- GeHgS$_2$ in P-3m1, #164: DFT (r2SCAN) atomic volume 22.9 Å^3/atom
- CaMoN2 in P63/mmc: AM05 atomic volume 11.0 Å^3/atom
- Hf$_3$ZrTi$_2$N$_6$ in P4/mmm, #123: DFT-PBEsol atomic volume 10.9 Å^3/atom
- Al5As4Sb in Imm2: vdW-DF3-opt2 atomic volume 24.3 Å^3/atom
- Si$_3$CGe$_2$ in I-4m2, #119: GFN1-xTB (tight binding) atomic volume 18.3 Å^3/atom
- Pb$_4$Se$_2$STe in Cm, #8: hybrid DFT (HSE06) atomic volume 29.9 Å^3/atom
- Sc$_4$Co in I4/m, #87, -0.5% (100) biaxial strain: MACE-MPA-0 (machine-learned potential) atomic volume 20.8 Å^3/atom
- CsAlSeS in Ama2, #40, [001] axis strained uniaxially by -0.5%: DFT (r2SCAN) atomic volume 36.4 Å^3/atom
- ZrTi2Pd in P4/mmm: PET-OMAD-S (machine-learned potential) atomic volume 17.1 Å^3/atom
- GeSi$_5$C$_6$ in C222, #21: PET-OMAD-S (machine-learned potential) atomic volume 10.6 Å^3/atom
- ScAl$_2$GaN$_4$ in Pmm2, #25: PET-MAD-S 1.6 (machine-learned potential) atomic volume 11.6 Å^3/atom
- Mg2B2C in C2/m: HSEsol atomic volume 13.0 Å^3/atom
- BaBeSnO$_4$ in Cm, #8: hybrid DFT (HSE06) atomic volume 16.0 Å^3/atom
- TaAuCuZn in F-43m, #216: DFT (LDA) atomic volume 14.6 Å^3/atom
- Mo$_2$Au in Fmmm, #69: vdW-DF-cx atomic volume 15.9 Å^3/atom
- NaBiTi2O6 in P4mm: DFT-PBEsol atomic volume 12.2 Å^3/atom